Calculated properties

formula & symmetry & system & method & remark & result \\
\hline
MgBaO$_2$ & Cmcm & - & DFT (r2SCAN) & - & density 5.11 g/cm³; energy above competing phases 72 meV/atom; cohesive energy 5.15 eV/atom \\
AlInN$_2$ & I$\bar{4}$2d & - & r2SCAN+rVV10 & - & bulk modulus 176 GPa \\
Al$_2$Zn$_2$Ir$_5$NaAs & P4/nmm & - & DFT (r2SCAN) & - & bulk modulus 123 GPa \\
indium monochloride & Cmcm & (010) facet & r2SCAN+rVV10 & - & surface energy 0.18 J/m2 \\
InCu$_{15}$LiB$_{15}$S$_{32}$ & P1 & - & B3LYP & - & volume 15.2 Å³/atom \\
arsenous iodide & R$\bar{3}$ & Ge on the As site & r2SCAN+rVV10, against HSE06's band edges & - & defect's acceptor level, above the valence-band top 0.92 eV; defect's deepest level, from the nearer band edge 0.92 eV; peak energy of the acceptor's emission 1.53 eV; defect's classical barrier to capture 1.55 eV \\
SnGaScSrBaO$_3$ & P4/nmm & - & DFT (r2SCAN) & - & energy of formation -2.44 eV/atom \\
tetragonal caesium azide & I4/mcm & C on the N site & the study of a defect (r2SCAN+rVV10, along one configuration coordinate) & - & room-temperature width of the acceptor's emission band 0.47 eV; defect's Huang-Rhys factor 17.4 \\
AgTbSe$_2$ & Pnma & - & DFT (r2SCAN) & - & bulk modulus 53 GPa \\
Re$_2$Ti & I4/mmm & - & DFT (r2SCAN) & - & density 15.63 g/cm³; energy above competing phases 14 meV/atom; cohesive energy 6.98 eV/atom; states at Fermi level 0.51 per eV per atom \\
Bi$_2$SF$_4$ & Cm & - & r2SCAN+D4 & - & net moment 0.00 μB/atom \\
Cu5Ge2 & R-3m & - & DFT (r2SCAN) & - & volume 13.5 Å³/atom \\
Th$_3$C$_4$Sb & I$\bar{4}$2m & - & r2SCAN+rVV10 & - & calculated band gap 0.00 eV \\
FeSc15O24 & R-3 & - & DFT (r2SCAN) & the magnetic order is undecided & net moment 0.12 μB/atom \\
SnIn$_2$Rh & P4$_2$/mnm & - & r2SCAN+rVV10 & - & shear modulus 25 GPa; Young's modulus 69 GPa \\
CuPdSc$_3$ & P4/nmm & H interstitial & DFT (r2SCAN) & in a cell of 40 atoms & binding energy of one added H atom 1.08 eV; volume that one added H atom takes up 2.0 Å³ \\